DFT results

Crystal; Space group; Method; Result
PdCoV; No. 12; r2SCAN + spin-orbit coupling; "V orbital magnetic moment (spin quantization axis along [0.28 0 1]) -0.007 μB; Co orbital magnetic moment (spin quantization axis along [0.28 0 1]) 0.058 μB; V orbital magnetic moment (spin quantization axis along [1 0 −0.06]) 0.005 μB; Co orbital magnetic moment (spin quantization axis along [1 0 −0.06]) 0.054 μB"
Pt2RhFe; No. 65; r2SCAN + spin-orbit coupling; "m_orb(Fe) for M ∥ b 0.066 μB; m_orb(Rh) for M ∥ b 0.043 μB; m_orb(Pt) for M ∥ b 0.057 μB; μ_orb of Fe (spins ∥ a) 0.070 μB; μ_orb of Rh (spins ∥ a) 0.035 μB; μ_orb of Pt (spins ∥ a) 0.059 μB"